DFT results

When the reaction Si-H* + TiI4 → Si-I* + TiHI3 on Si(100)-2×1:H, with a single H on every dimer atom (1.18 nm² cell) is calculated with r²SCAN+rVV10, the Si–I separation at the saddle point for the bond that forms is 2.63 Å, the Ti–H separation at the saddle point for the bond that forms is 1.76 Å, the Si–H separation at the saddle point for the bond that breaks is 2.05 Å, the Ti–I separation at the saddle point for the bond that breaks is 2.84 Å, the TS imaginary frequency (lower bound) is 66 1/cm and the zero-point energy of the transition state less that of the separated reactants is -0.04 eV.